compound  space group  functional  formation enthalpy [eV per atom]
Na2TlYCl6  R-3, rhombohedral  r2SCAN+rVV10  -2.15
Rb2PdBr2Cl2  Pmm2, orthorhombic  r2SCAN+rVV10  -1.50
K2TlRhBr6  R-3, rhombohedral  r2SCAN+rVV10  -1.17
K2ScPuO4  P2/m, monoclinic  r2SCAN meta-GGA  -2.83
KNaRuF6  P-31c, trigonal  r2SCAN meta-GGA  -2.54
Fe2OCl2  Fddd, orthorhombic  r2SCAN+U  -1.29
MnGeOSe  P4/nmm  r2SCAN+rVV10  -0.73
Fr2TlCrF6  Fm-3m  r2SCAN+U  -2.87
Pt3CuAs8  R-3  r2SCAN meta-GGA  -0.39
Li2Pb3Se4  C2/m  r2SCAN+rVV10  -0.87
CmCoH6  R-3m, rhombohedral  r2SCAN meta-GGA  -0.38
Ta3MoS6  P6322  r2SCAN meta-GGA  -1.15
Ca5Zn2Al  I4/mcm, tetragonal  r2SCAN meta-GGA  -0.21
Ba6Zn5In  Cmmm  r2SCAN meta-GGA  -0.22
C9H24Al2N2  P2/c, monoclinic  r2SCAN+rVV10  -0.16
Sr2Pd2Ge  C2/c, monoclinic  r2SCAN meta-GGA  -0.71